[DFT (r2SCAN)] Ba2AuO3 (Immm): lowest Γ-point phonon frequency excluding acoustic modes (imaginary reported as negative) = 82.19 cm-1
[DFT (PBEsol)] In2Ga4PBi5 (P3m1): lowest Γ-point phonon frequency excluding acoustic modes (imaginary reported as negative) = 18.04 cm-1
[PET-OMAD-S (machine-learned potential)] BaLa2Hg3 (P4/mmm): lowest Γ-point phonon frequency excluding acoustic modes (imaginary reported as negative) = 36.17 cm-1
[DFT (PBEsol)] ZnPtC₄N₄ (P4₂/mcm, tetragonal): lowest Γ-point phonon frequency excluding acoustic modes (imaginary reported as negative) = 38.36 cm-1, orientationally averaged electronic relative permittivity εr,∞ = 2.781, mean long-wavelength refractive index = 1.668, birefringence Δn (ne − no) = 0.130
[DFT (PBEsol)] Al₂MgPt₉ (P3̄m1, trigonal): lowest Γ-point phonon frequency excluding acoustic modes (imaginary reported as negative) = 43.18 cm-1
[HISS] Ba2OsBiO6 (R-3), at 1.5 GPa (remark: not the ground state): lowest Γ-point phonon frequency excluding acoustic modes (imaginary reported as negative) = 33.18 cm-1
[DFT (r2SCAN)] Al5NP3As (Imm2): lowest Γ-point phonon frequency excluding acoustic modes (imaginary reported as negative) = 89.78 cm-1, κl,avg (300 K) = 23.06 W m⁻¹ K⁻¹, lattice thermal conductivity (κxx + κyy + κzz)/3 at 300 K with one isotope per element = 23.06 W m⁻¹ K⁻¹
[DFT (PBEsol)] InPS₃Se (P1, triclinic), +1.5% uniaxial strain along [001]: lowest Γ-point phonon frequency excluding acoustic modes (imaginary reported as negative) = 61.52 cm-1, orientationally averaged electronic relative permittivity εr,∞ = 6.425, mean long-wavelength refractive index = 2.535
[PET-OMAD-S (machine-learned potential)] Pb₃S₂Se (Immm, orthorhombic): lowest Γ-point phonon frequency excluding acoustic modes (imaginary reported as negative) = 32.45 cm-1
[MACE-MPA-0 (machine-learned potential)] RuTi₃CN (Imm2, orthorhombic): lowest Γ-point phonon frequency excluding acoustic modes (imaginary reported as negative) = 94.79 cm-1
[DFT (PBEsol)] bixbyite Ga₂O₃: lowest Γ-point phonon frequency excluding acoustic modes (imaginary reported as negative) = 139.3 cm-1
[DFT (r2SCAN)] ZrSnSiGeO₇ (P1, triclinic): lowest Γ-point phonon frequency excluding acoustic modes (imaginary reported as negative) = 71.43 cm-1
[r2SCAN+rVV10] ordered WSe₁.₂₅Te₀.₇₅ (P3m1, trigonal): lowest Γ-point phonon frequency excluding acoustic modes (imaginary reported as negative) = 14.42 cm-1
[DFT (r2SCAN)] ordered Mg₀.₅Zn₀.₅S₀.₇₅Se₀.₂₅ (P3m1, trigonal), +2% uniaxial strain along [11-20]: lowest Γ-point phonon frequency excluding acoustic modes (imaginary reported as negative) = 43.27 cm-1, orientationally averaged electronic relative permittivity εr,∞ = 4.740, mean long-wavelength refractive index = 2.177
[PET-OMAD-S (machine-learned potential)] Al₇InN₅AsP₂ (Pm, monoclinic), +1% uniaxial strain along [010]: lowest Γ-point phonon frequency excluding acoustic modes (imaginary reported as negative) = 61.55 cm-1
[DFT (PBEsol)] TaNO (I41md): lowest Γ-point phonon frequency excluding acoustic modes (imaginary reported as negative) = 98.43 cm-1, κl,avg (300 K) = 12.77 W m⁻¹ K⁻¹, lattice thermal conductivity perpendicular to the c axis at 300 K = 15.93 W m⁻¹ K⁻¹, c-axis lattice thermal conductivity at 300 K = 6.430 W m⁻¹ K⁻¹, lattice thermal conductivity (κxx + κyy + κzz)/3 at 300 K with one isotope per element = 12.77 W m⁻¹ K⁻¹
[SevenNet-0 (machine-learned potential)] Mn2Ge (P63/mmc), +0.5% biaxial strain in the (0001) plane: lowest Γ-point phonon frequency excluding acoustic modes (imaginary reported as negative) = -101.7 cm-1
[r2SCAN+rVV10] rhombohedral graphite (C) (R-3m): lowest Γ-point phonon frequency excluding acoustic modes (imaginary reported as negative) = 881.8 cm-1
[PET-MAD-S 1.6 (machine-learned potential)] BaSO4 (Cmcm): lowest Γ-point phonon frequency excluding acoustic modes (imaginary reported as negative) = 29.27 cm-1
[DFT (r2SCAN)] ordered Zn₀.₂Cd₀.₈S₀.₄Se₀.₆ (Imm2, orthorhombic): lowest Γ-point phonon frequency excluding acoustic modes (imaginary reported as negative) = 34.62 cm-1
[DFT (r2SCAN)] GaCsS₂ (C2, monoclinic), on the lattice of CsGaSe2: lowest Γ-point phonon frequency excluding acoustic modes (imaginary reported as negative) = 21.18 cm-1, orientationally averaged electronic relative permittivity εr,∞ = 3.041, mean long-wavelength refractive index = 1.744
[DFT (PBEsol)] Pd₃Ir (Pm3̄m, cubic): lowest Γ-point phonon frequency excluding acoustic modes (imaginary reported as negative) = 143.3 cm-1, λep = 0.317, electronic mean free path at T = 300 K = 8.024 nm
[DFT (PBEsol)] CdInGaSe2Te2 (C2), at 1 GPa: lowest Γ-point phonon frequency excluding acoustic modes (imaginary reported as negative) = 47.78 cm-1
[DFT (PBEsol)] ordered In₀.₅Al₀.₅Sb (R3m, rhombohedral), +1.6% uniaxial strain along [11-20]: lowest Γ-point phonon frequency excluding acoustic modes (imaginary reported as negative) = 28.26 cm-1